Simulation summary

compound	space group	system	method	calculated bandgap energy [eV]
LaTaO$_{2}$S$_{2}$	#166	-	DFT-PBE	0.45
ordered Mg$_{0.5}$Zn$_{0.5}$Se	#8	-	HSE06@PBE	2.83
AlB$_{6}$N$_{4}$As$_{3}$	#8	-	AM05	0.00
GeSi2O6	C222	+3.6% biaxial strain in the (100) plane, other dimensions held	HSE06@PBE	6.05